{"compound": "α-cristobalite SiO2(101) surface with 4.9 single silanol groups per nm²", "system": "band of the umbrella of CH3 bonded to Si (3 modes per cell) at the reacting site before the step O-SiMe3* + Al2Me6 → O-Al2Me5* + SiMe4 (earlier: SiMe3(NMe2) binds at O-H and loses NMe2 as HNMe2), in-plane cell area of 1.6 nm²", "method": "r2SCAN+rVV10", "remark": "not checked against measurements", "surface-normal component of the infrared intensity per cell [km/mol]": 21}
{"compound": "amorphous Ga-Zn oxide (Ga:Zn = 1:5)", "system": "Zn atom (bonded to 4 O; 3.69 Å from the defect) at an O vacancy (charge +2; the missing O was bonded to 4 Zn; nearest metals Zn at 2.1 Å, Zn at 2.6 Å, Zn at 2.7 Å, Zn at 2.8 Å and Zn at 3.4 Å)", "method": "DFT (r2SCAN)", "remark": "not checked against measurements; a learned potential made the glass; without the cell's charged background, about 0.2 eV higher per unit of positive charge; with the core hole its sign may differ", "initial-state zinc 1s core-electron binding energy minus its mean value in the film without defects [eV]": 0.18, "ΔEB(Zn 1s, initial state) with respect to the same site in the defect-free cell [eV]": 0.12}
{"compound": "Ga substituting for Al near the a-Al2O3/a-InGaZnO4 interface", "system": "2.0 Å into the amorphous Al2O3 from interface 2, at a site bonded to 4 O, Fermi level at the VBM of amorphous InGaZnO4, against α-Ga and fcc Al", "method": "DFT (r2SCAN)", "remark": "one site in one model; not checked against measurements", "formation energy, charge state 0 [eV]": 3.12}
{"compound": "bare Cu(111) slab", "system": "C atom (bonded to H and 2 C, and to Cu of the surface; one of 2 alike) of intact adsorbed tricarbonyl(1,3-cyclohexadiene)ruthenium, adsorbate coverage of 1.14 per nm²", "method": "r2SCAN ΔSCF on r2SCAN+rVV10 geometries", "remark": "its lab check passed, but had no case like this; partly dissociated, with a bond stretched by over 18%; at best metastable, as a reacted form is lower", "EB(C 1s) (EF = 0, calibrated to one experimental line) [eV]": 283.74}
{"compound": "Cr-substituted GaN in the rocksalt structure (Cr cation-site fraction 4.17%)", "system": "cell and ions relaxed to zero stress, single Ga46Cr2N48 SQS cell", "method": "r2SCAN+rVV10", "Ga effective coordination number": 6.0, "average bond distance of Ga to its bonded neighbors [Å]": 2.104, "Cr effective coordination number": 6.0, "average bond distance of Cr to its bonded neighbors [Å]": 2.103, "N effective coordination number": 6.0, "average bond distance of N to its bonded neighbors [Å]": 2.104}
{"compound": "rhodium silicide (RhSi)", "space_group": "No. 62", "system": "diffusion of interstitial magnesium, c > a > b", "method": "optB86b-vdW on r2SCAN geometries", "remark": "not checked against measurements", "migration energy along [010] [eV]": 0.55, "migration barrier within the (100) plane [eV]": 0.88, "3D migration barrier [eV]": 1.70, "dissolution energy of Mg at the rate-limiting saddle point (reference: bulk magnesium) [eV]": 3.31, "energy of the true interstitial relative to the lowest-energy configuration, in which it occupies a host site [eV]": 0.09, "Em for the direct interstitial mechanism, solute never residing on a host site [eV]": 0.79}
{"compound": "hydrolytic cleavage of the Si-P linkage of SiF3-PH2 in water (cluster model of P-doped Si)", "system": "microsolvated by 3 additional waters, in pure water, associative channel", "method": "ωB97M-V/SMD//B3LYP-D4", "remark": "this method missed its lab check", "Gibbs free energy change from the separated reactants to the product complex at 25 °C [kJ/mol]": -56.0}
{"compound": "Zn replacing Si near the amorphous SiO2/amorphous InGaZnO4 interface (structural model 2)", "system": "within a-SiO2, 1.9 Å beyond interface 2, first shell of 4 O", "method": "hybrid DFT (HSE06)", "remark": "one site in one model; includes a wider rearrangement of the stack; involves a charge at which the stack's own anions bond to each other; not converged with the cell's size; this method missed its lab check", "ε(0/-2) − E_VBM, a-InGaZnO4 [eV]": 1.72, "E_CBM(a-InGaZnO4) − ε(0/-2) [eV]": 0.90, "ε(0/-2) − E_VBM, a-SiO2 [eV]": 2.56, "E_CBM(a-SiO2) − ε(0/-2) [eV]": 4.92}
{"compound": "the aqueous oxidation of the Si-H bond of Si(GeH3)F2-H (a cluster model of SiGe) by HO2⁻", "system": "3 further explicit waters, etchant at 1 mol/L, multistep oxidation", "method": "ωB97M-V/SMD//B3LYP-D4", "remark": "this method missed its lab check; probably too high, as this functional overestimates saddles with a long O-O bond", "gas-phase electronic component of the free-energy barrier at 25 °C [kJ/mol]": 73.6, "continuum solvation contribution to the Gibbs energy of activation at 25 °C [kJ/mol]": 13.8, "zero-point correction to the Gibbs free energy barrier at 25 °C [kJ/mol]": -10.8, "thermal enthalpy term in the activation free energy at 25 °C [kJ/mol]": 0.1, "activation entropy term −TΔS‡ at 25 °C [kJ/mol]": 2.5}
{"compound": "conversion of adsorbed CCHCH2CHCCHCHC and adsorbed oxygen into adsorbed CCHCHCHCCHCHC and adsorbed OH on Pt(111)", "method": "RPBE//rev-vdW-DF2", "remark": "not checked against measurements", "reaction energy with each species adsorbed separately [eV]": 0.20}
{"compound": "a-Si3N4 carrying 4.3 F and 4.3 NH per square nanometre", "system": "surface Si atom (bonded to 4 N, and to N of the adsorbate; 1.5 Å below the adsorbate-free surface's top heavy atom) beside intact adsorbed aniline, adsorbate coverage of 0.86 per nm²", "method": "PBEsol ΔSCF on r2SCAN+rVV10 geometries", "remark": "its lab check passed, but had no case like this; one small patch, and a learned potential made the glass; the surface is metastable, as it has a lower form", "Si 2p3/2 binding energy (referenced to the vacuum level of the adsorbate-free surface, calibrated to one measured line) [eV]": 106.86, "binding energy offset of the silicon 2p3/2 photoemission peak from the substrate's own peak [eV]": 0.00}
{"compound": "gas-phase TS for protolytic formation of AlCl3 from AlCl2F and HCl with release of HF", "system": "on the singlet surface", "method": "ωB97X-D3(BJ)", "forming H–F bond length [Å]": 1.24, "H–F Mayer bond order (forming bond)": 0.34}